| crystal | space group | case | functional | remark | result |
|---|---|---|---|---|---|
| ZrB2 (zirconium diboride) | P6/mmm | Li on the Zr site (LiZr) | RPBE on r2SCAN geometries | not checked against measurements; may not be converged with the cell's size | solution energy (against bulk Li and bulk Zr) 2.90 eV |
| Pd2Si (palladium silicide) | P-62m | Li in an interstitial position (Li_i) | PBEsol on r2SCAN geometries | not checked against measurements | solution energy (against bulk Li) -0.14 eV |
| Al3Ni2 | P-3m1 | Cl in an interstitial position (Cl_i), lowest-energy site, Cl referenced to HCl with H2 as by-product | PBEsol on rescaled r2SCAN geometries | not checked against measurements; the lowest interstitial has a host atom off its site, which may take a high barrier to reach; in the undisturbed crystal it would dissolve less, bind to vacancies much more strongly and perhaps move faster | solution energy (without zero-point energy) 2.60 eV; solution energy (with zero-point energy from r2SCAN) 2.60 eV |
| HfC (hafnium carbide) | Fm-3m | Sn on the C site (SnC) | PBEsol on r2SCAN geometries | not checked against measurements | solution energy (against bulk Sn and diamond) 6.52 eV |
| TiSi2 (titanium disilicide) | Cmcm | Pd on the Ti site (PdTi), rich limits from the elemental reference phases or the onset of spontaneous vacancy formation, neglecting secondary compound phases | optB86b-vdW on r2SCAN geometries | not checked against measurements | solution energy (Ti-rich, Pd from bulk Pd) 2.55 eV; solution energy (Si-rich, Pd from bulk Pd) 0.85 eV |
| RhSi (rhodium silicide) | Pnma | Ti on the Rh site (TiRh), rich limits from the elemental reference phases or the onset of spontaneous vacancy formation, neglecting secondary compound phases | optB86b-vdW on r2SCAN geometries | not checked against measurements | solution energy (Rh-rich, Ti from bulk Ti) 0.94 eV; solution energy (Si-rich, Ti from bulk Ti) -0.63 eV |
| Mo2C (dimolybdenum carbide) | Pbcn | Ge on the Mo site (GeMo) | PBEsol on r2SCAN geometries | not checked against measurements | solution energy (against bulk Ge and bulk Mo) 2.75 eV |
| Nb2N | P-31m | F trapped at a vacancy of N, the lowest of the inequivalent N sites, F next to 6 Nb, including the vacancy's formation, F taken from HF with release of H2, removed N referred to the pure element | RPBE on rescaled r2SCAN geometries | not checked against measurements | solution energy (without zero-point energy) 4.62 eV; solution energy (with zero-point energy from r2SCAN) 4.56 eV |
| added B atom in a-Pd80Si20 | - | largest-void insertion with ionic relaxation, mean of the per-site values | PBEsol on r2SCAN geometries | not checked against measurements; a learned potential made the glass | solution energy (against bulk B) -0.45 eV; solution energy at the easiest hop's saddle (against bulk B) 0.17 eV |
| ZrSi2 | Cmcm | Mn on Zr's site, rich limits set by the pure elements or spontaneous vacancies, ignoring other compounds | r2SCAN meta-GGA | not checked against measurements | solution energy (Zr-rich, Mn from bulk Mn) 2.28 eV; solution energy (Si-rich, Mn from bulk Mn) 0.69 eV |
| W2N (ditungsten nitride) | I4_1/amd | Y on the W site (YW) | RPBE on r2SCAN geometries | not checked against measurements; the host's order may not be its lowest | solution energy (against bulk Y and bulk W) -1.29 eV |
| PtAl2 | Fm-3m | K on Pt's site | RPBE on r2SCAN geometries | not checked against measurements | solution energy (against bulk K and bulk Pt) 5.46 eV |